[DFT (LDA)] Li8MnO6 (lithium manganese oxide) (R-3), at 2.5 GPa: mh* (harmonic average over directions) = 3.673 mₑ, largest atomic spin magnetic moment = 2.693 Bohr magnetons
[GW (G0W0 from PBEsol)] MoCrS2Se2 (P3m1): theoretical energy band gap = 0.69 eV
[MACE-MPA-0 (machine-learned potential)] Pd3Ru2PtSi3 (palladium ruthenium platinum silicide) (Amm2), (001)-plane biaxial strain: +1%: cell volume per atom = 14.3 A^3/atom
[DFT-PBEsol] ordered Sn0.5Ge0.5O2, free-standing 2D crystal, uniaxially strained by +1.6% along a shortest lattice vector: E_vac − E_VBM = 8.39 eV